Simulation summary

- clean, unfunctionalized surface of amorphous HfO$_{2}$, reaction Hf(OtBu)4 → Hf(OtBu)3* + OtBu* (Hf(OtBu)4 = tetrakis(tert-butoxo)hafnium), cell footprint 1.19 nm²: HSE06-D3(BJ)//r2SCAN+rVV10 (remark: not checked against measurements; one patch of a glass that a learned potential made) reaction energy from the separated reactants to the adsorbed products -3.95 eV
- bare TiN(100), reaction TiI4 → TiI3* + I* at a full inhibitor layer of aniline (bound by aniline → C6H6N* + ½ H2; 4.5 per nm²), less one molecule per cell,, 1.78 nm² cell: r2SCAN+rVV10 (remark: not checked against measurements) reaction energy from the separated reactants to the adsorbed products -1.18 eV
- bare Ru(0001), reaction C4H11OSi* → CH2* + C3H9OSi* at a full inhibitor layer of methoxytrimethylsilane (bound by SiMe3(OMe) → SiC4H11O* + ½ H2; 2.5 per nm²), 1.57 nm² cell: optB88-vdW//r2SCAN+rVV10 (remark: r2SCAN+rVV10 missed its lab check on layers' densities and losses; some of the layer's molecules broke further as it was packed; the products may lie far above their lowest places) energy change of reaction, with the products still adsorbed -0.34 eV
- chlorine-functionalized SiO$_{2}$(101) in the α-cristobalite phase with 4.9 Cl per nm², reaction MoCl5 → MoCl4(Cl)* + Cl* (in which the surface's Si-Cl bond parts, with what it took from the surface in brackets), cell footprint 1.63 nm²: r2SCAN+rVV10 (remark: not checked against measurements) reaction energy from the separated reactants to the adsorbed products -0.37 eV
- bare W(110) surface, reaction Hf(OiPr)4 → Hf(OiPr)3* + OiPr* (Hf(OiPr)4 = tetraisopropoxohafnium) at a full inhibitor layer of aniline (bound by aniline → C6H6N* + ½ H2; 2.7 per nm²), less one molecule per cell,, cell footprint 1.48 nm²: r2SCAN+rVV10 (remark: not checked against measurements) reaction energy from the separated reactants to the adsorbed products -1.48 eV